Computed values

Compound	Symmetry	Case	Method	Remark	Energy change of the overall reaction per etched atom [eV]
GaF3(01-12) at its fivefold site	-	reaction Ga* + 3 F* + HI(g) → Ga vacancy + GaF2I(g) + HF(g) at a top Ga atom (originally bonded to 5 F), 2.01 nm² cell	ωB97M-V//r²SCAN+rVV10	r2SCAN+rVV10 missed its lab check on which materials etch	3.90
MgCl2 bulk	R-3m	etch reaction MgCl2(s) + 2 HI(g) → MgI2(g) + 2 HCl(g)	rev-vdW-DF2//r²SCAN+rVV10	only r2SCAN+rVV10 has a lab check's verdict	2.33
β-ZrF4(100)	-	reaction Zr* + 4 F* + 2 Hdmae(g) → Zr vacancy + ZrF2(dmae)2(g) + 2 HF(g) (dmae = 2-dimethylaminoethoxide) at a top Zr atom (originally bonded to 6 F), 1.54 nm² cell	rev-vdW-DF2//r²SCAN+rVV10	r2SCAN+rVV10 missed its lab check on which materials etch	2.43
amorphous HfO2 with 6.7 F per nm²	-	reaction Hf* + 4 F* + HI(g) → Hf vacancy + HfF3I(g) + HF(g) at a top Hf atom (originally bonded to 5 F and 1 O), 1.19 nm² cell	RPBE//r²SCAN+rVV10	r2SCAN+rVV10 missed its lab check on which materials etch; one patch of a glass that a learned potential made; the surface is metastable, as it has a lower form	1.87
NiCl2 bulk	R-3m	etch reaction NiCl2(s) + 2 HNMe2(g) → Ni(NMe2)2(g) + 2 HCl(g)	ωB97M-V//r²SCAN+rVV10	only r2SCAN+rVV10 has a lab check's verdict; its electronic state is in doubt	4.76
fluorinated monoclinic HfO2(-111), with 18.3 F per nm²	-	reaction Hf* + 4 F* + 3 Hacac(g) → Hf vacancy + HfF(acac)3(g) + 3 HF(g) at a top Hf atom (originally bonded to already come out onto the surface, 6.3 Å from its site, and has 6 F), in a rebuilt form of the surface, 1.31 nm² cell	r²SCAN+rVV10	this method missed its lab check on which materials etch; the surface has many rebuilt forms, and lower ones may exist; the surface is metastable, as it has a lower form	2.54
5-coordinate surface site on α-AlF3(01-12)	-	reaction Al* + 3 F* + 3 Hhfac(g) → Al vacancy + Al(hfac)3(g) + 3 HF(g) at a top Al atom (originally bonded to 5 F), 1.92 nm² cell	r²SCAN+rVV10	this method missed its lab check on which materials etch	4.14
beta-ZrF4 (100)	-	reaction Zr* + 4 F* + 4 HCl(g) → Zr vacancy + ZrCl4(g) + 4 HF(g) at a top Zr atom (originally bonded to 6 F), 1.54 nm² cell	r²SCAN+rVV10	this method missed its lab check on which materials etch	4.24